We ran r²SCAN+rVV10 on tetragonal Hf0.5Zr0.5O2 (P42/nmc) whose cation sites are 6.25% Al and 6.25% Sc and whose O sites are 3.12% vacant for charge compensation (zero pressure, one Hf14Zr14Al2Sc2O62 SQS) (remark: not checked against measurements; the tetragonal cell is distorted, and is tetragonal only on average; the cell is held, and may deform if free) and found that its mean optical permittivity is 4.74.

When monoclinic (P21/c) ZrO2 where La and Ce occupy 12.5% and 6.25% of the cation sites and compensating vacancies occupy 3.12% of the O sites (zero pressure, one Zr26La4Ce2O62 SQS) is calculated with hybrid DFT (HSE06) (remark: not checked against measurements), the mean optical permittivity is 4.47.

We ran hybrid DFT (HSE06) on P42/nmc tetragonal Hf0.5Zr0.5O2 containing 6.25% yttrium and 6.25% tantalum on the metal sites (zero pressure, one Hf14Zr14Y2Ta2O64 SQS) (remark: not checked against measurements; the tetragonal cell is distorted, and is tetragonal only on average) and found that its mean optical permittivity is 4.55.

When Be-substituted polar orthorhombic ZrO2 with Be on 3.12% of cation sites and 1.56% of the O sites vacant to compensate it (zero pressure, one Zr31BeO63 SQS) is calculated with DFT (r2SCAN) (remark: not checked against measurements), the mean optical permittivity is 4.94.

We ran DFT (r2SCAN) on the tetragonal (P42/nmc) phase of ZrO2 doped with Li on 6.25% of cation sites, with 4.69% of the O sites vacant for charge compensation (zero pressure, one Zr30Li2O61 SQS) (remark: not checked against measurements; the tetragonal cell is distorted, and is tetragonal only on average) and found that its mean optical permittivity is 4.87.

When tetragonal (P42/nmc) Hf0.5Zr0.5O2 with Gd on 6.25% of the cation sites, Sc on 6.25% of the cation sites and compensating vacancies on 3.12% of the O sites (stress-free, one quasi-random Hf14Zr14Gd2Sc2O62 cell) is calculated with DFT (r2SCAN) (remark: not checked against measurements; the tetragonal cell is distorted, and is tetragonal only on average), the mean optical permittivity is 4.81.

We ran r²SCAN+rVV10 on polar orthorhombic (Pca21) Hf0.5Zr0.5O2 with Be on 9.38% of the cation sites and compensating vacancies on 4.69% of the O sites (stress-free, one quasi-random Zr15Hf14Be3O61 cell) (remark: not checked against measurements) and found that its mean optical permittivity is 4.67.

When P21/c ZrO2 co-doped with 12.5% La on the cation sublattice and 6.25% F on the anion sublattice (zero pressure, one Zr28La4O60F4 SQS) is calculated with DFT-LDA (remark: not checked against measurements), the mean optical permittivity is 5.06.

When monoclinic (P21/c) ZrO2 with Al on 3.12% of the cation sites, Ga on 3.12% of the cation sites and compensating vacancies on 1.56% of the O sites (stress-free, one quasi-random Zr30AlGaO63 cell) is calculated with DFT (r2SCAN) (remark: not checked against measurements), the mean optical permittivity is 4.75.

We ran r²SCAN+rVV10 on polar orthorhombic (Pca21) Hf0.5Zr0.5O2 with Ge on 9.38% of the cation sites (zero pressure, one Zr15Hf14Ge3O64 SQS) (remark: not checked against measurements) and found that its mean optical permittivity is 4.82.

We ran DFT-LDA on Al,Nb-codoped polar orthorhombic HfO2 (Pca2₁) with 6.25% Al and 6.25% Nb on the cation sites (zero pressure, one Hf28Al2Nb2O64 SQS) (remark: not checked against measurements) and found that its mean optical permittivity is 5.21.

When Hf0.25Zr0.75O2, tetragonal, S.G. P42/nmc (zero pressure, one Zr24Hf8O64 SQS) is calculated with DFT (r2SCAN) (remark: not checked against measurements), the mean optical permittivity is 4.99.

We ran DFT-LDA on P21/c ZrO2 co-doped with 12.5% Gd on the cation sublattice and 6.25% F on the anion sublattice (zero pressure, one Zr28Gd4O60F4 SQS) (remark: not checked against measurements) and found that its mean optical permittivity is 5.04.

When Si-doped tetragonal HfO2 (P42/nmc) with 6.25% of the cation sites substituted (εxx = εyy = 0% referred to the polar phase's (001) plane, this phase's own lowest-energy orientation, one SQS realization, Hf30Si2O64) is calculated with r²SCAN+rVV10 (remark: not checked against measurements; the tetragonal cell is distorted, and is tetragonal only on average), the mean optical permittivity is 4.61.

When Gd-substituted polar orthorhombic ZrO2 with Gd on 6.25% of cation sites and 1.56% of the O sites vacant to compensate it (zero pressure, one Zr30Gd2O63 SQS) is calculated with hybrid DFT (HSE06) (remark: not checked against measurements), the mean optical permittivity is 4.61.

We ran DFT (r2SCAN) on Ge,Ti-codoped polar orthorhombic Hf0.5Zr0.5O2 (Pca2₁) with 3.12% Ge and 3.12% Ti on the cation sites (zero pressure, one Hf15Zr15GeTiO64 SQS) (remark: not checked against measurements) and found that its mean optical permittivity is 4.90.

When monoclinic (P21/c) ZrO2 with La on 6.25% of the cation sites, Ce on 3.12% of the cation sites and compensating vacancies on 1.56% of the O sites (stress-free, one quasi-random Zr29La2CeO63 cell) is calculated with r²SCAN+rVV10 (remark: not checked against measurements), the mean optical permittivity is 4.95.

We ran DFT (r2SCAN) on the ferroelectric orthorhombic phase of HfO2 with 12.5% Ce on cation sites, the dopants filling neighbouring cation layers perpendicular to [010] one after another (Hf28Ce4O64 periodic cell, no epitaxial constraint, relaxed lattice) (remark: not checked against measurements) and found that its mean optical permittivity is 5.00.

We ran DFT-LDA on P42/nmc tetragonal HfO2 containing 6.25% yttrium and 6.25% tantalum on the metal sites (εxx = εyy = 0% referred to the polar phase's (001) plane, this phase's own lowest-energy orientation, one SQS realization, Hf28Y2Ta2O64) (remark: not checked against measurements; the tetragonal cell is distorted, and is tetragonal only on average) and found that its mean optical permittivity is 5.18.

When the tetragonal (P42/nmc) phase of Hf0.5Zr0.5O2 doped with Ba on 3.12% of cation sites, with 1.56% of the O sites vacant for charge compensation (zero pressure, one Zr16Hf15BaO63 SQS) is calculated with r²SCAN+rVV10 (remark: not checked against measurements; the tetragonal cell is distorted, and is tetragonal only on average), the mean optical permittivity is 4.91.

We ran DFT (PBEsol) on tetragonal (P42/nmc) ZrO2 with Gd on 6.25% of the cation sites and compensating vacancies on 1.56% of the O sites (clamped to the polar phase's (001) plane at 0% biaxial strain, in its own lowest orientation, one quasi-random Zr30Gd2O63 cell) (remark: not checked against measurements) and found that its mean optical permittivity is 5.48.

We ran DFT (r2SCAN) on the tetragonal P42/nmc phase of ZrO2 with Ca on 3.12% of the cation sublattice, 1.56% of O sites vacant for charge compensation and a further 1.56% vacant without compensation (zero pressure, one Zr31CaO62 SQS) (remark: not checked against measurements) and found that its mean optical permittivity is 5.23.

We ran r²SCAN+rVV10 on P42/nmc tetragonal ZrO2 containing 3.12% gallium and 3.12% tantalum on the metal sites (zero pressure, one Zr30GaTaO64 SQS) (remark: not checked against measurements) and found that its mean optical permittivity is 5.09.

When tetragonal (P42/nmc) Hf0.5Zr0.5O2 with Gd on 6.25% of the cation sites, Ga on 6.25% of the cation sites and compensating vacancies on 3.12% of the O sites (stress-free, one quasi-random Hf14Zr14Gd2Ga2O62 cell) is calculated with DFT-LDA (remark: not checked against measurements), the mean optical permittivity is 5.24.

When monoclinic ZrO2 (P21/c) with compensating vacancies on 1.56% of the O sites and 6.25 cat.% La successively filling adjacent cation planes perpendicular to the b axis of the polar phase (Zr30La2O63 periodic cell, no epitaxial constraint, relaxed lattice) is calculated with DFT (PBEsol) (remark: not checked against measurements), the mean optical permittivity is 5.28.

When Lu,Ta-codoped polar orthorhombic Hf0.5Zr0.5O2 (Pca2₁) with 6.25% Lu and 6.25% Ta on the cation sites (zero pressure, one Hf14Zr14Lu2Ta2O64 SQS) is calculated with DFT (r2SCAN) (remark: not checked against measurements), the mean optical permittivity is 4.89.

We ran DFT-LDA on La–Si co-doped polar o-phase HfO2 (Pca2_1) with La on 6.25% and Si on 3.12% of cation sites, compensated by vacancies on 1.56% of O sites (zero pressure, one Hf29La2SiO63 SQS) (remark: not checked against measurements; a more distorted form of the stress-free polar phase is lower) and found that its mean optical permittivity is 5.05.

When tetragonal (P42/nmc) HfO2 with Be on 6.25% of the cation sites and compensating vacancies on 3.12% of the O sites (stress-free, one quasi-random Hf30Be2O62 cell) is calculated with r²SCAN+rVV10 (remark: not checked against measurements; the tetragonal cell is distorted, and is tetragonal only on average), the mean optical permittivity is 4.59.

When Sn-doped t-HfO2 (P42/nmc) with 3.12% cation substitution and 3.12% of O sites vacant, the vacancies left uncompensated (zero pressure, one Hf31SnO62 SQS) is calculated with DFT-LDA (remark: not checked against measurements; the cell is held, and may deform if free), the mean optical permittivity is 5.53.

We ran DFT-LDA on monoclinic HfO2, space group P21/c, with Si substituted on 3.12% of the cation sublattice (zero pressure, one Hf31SiO64 SQS) (remark: not checked against measurements) and found that its mean optical permittivity is 4.95.

We ran hybrid DFT (HSE06) on tetragonal (P42/nmc) Hf0.5Zr0.5O2 with La on 6.25% of the cation sites, Si on 3.12% of the cation sites and compensating vacancies on 1.56% of the O sites (stress-free, one quasi-random Zr15Hf14La2SiO63 cell) (remark: not checked against measurements; the tetragonal cell is distorted, and is tetragonal only on average) and found that its mean optical permittivity is 4.50.

When polar orthorhombic (Pca21) HfO2 with Cd on 9.38% of the cation sites and compensating vacancies on 4.69% of the O sites (stress-free, one quasi-random Hf29Cd3O61 cell) is calculated with r²SCAN+rVV10 (remark: not checked against measurements), the mean optical permittivity is 4.66.